rev-vdW-DF2 gives bismuth on the tungsten site in WMoTe$_{4}$ (space group P$\bar{6}$m2) (-1.6% biaxial strain in the (0001) plane, 1/4 doping) (remark: doubtful) a substitution energy of 2.7 eV.

DFT-r2SCAN predicts that Cd substituting for Ag in hexagonal Ag2O (space group P-3m1) (1 in 18) has a substitution energy of -1.6 eV.

optB88-vdW gives sulfur on the tellurium site (site 1 of 4) in WMo$_{3}$Se$_{4}$Te$_{4}$ (space group P3m1) (on 1 of 16 sublattice sites) (remark: doubtful: it includes the strain energy of another functional's geometry) a substitution energy of -1.5 eV.

DFT-r2SCAN gives germanium on the aluminum site (site 2 of 2) in Al$_{2}$Ga$_{3}$As$_{5}$ (space group Cm) (on 1 of 6 sublattice sites) (remark: doubtful: it includes the strain energy of another functional's geometry) a substitution energy of 2.0 eV.

DFT-PBEsol predicts that gallium on the tin site in a sheet of SnSe$_{2}$ (on 1 of 12 sublattice sites) has a substitution energy of 0.7 eV.

WC predicts that lithium on the zinc site in Mg$_{5}$Zn (space group P2/m) (on 1 of 4 sublattice sites) (remark: doubtful: it includes the strain energy of another functional's geometry) has a substitution energy of -0.2 eV.

TPSS predicts that nitrogen on the carbon site (site 1 of 2) in SiC (space group Cmc2$_{1}$) (+2% biaxial strain in the (11$\bar{2}$0) plane, 1/16 doping) (remark: doubtful: it includes the strain energy of another functional's geometry) has a substitution energy of 0.3 eV.

SevenNet-0 (machine-learned potential) gives antimony on the magnesium site in MgCdSSe (space group P3m1) (on 1 of 9 sublattice sites) a substitution energy of 2.7 eV.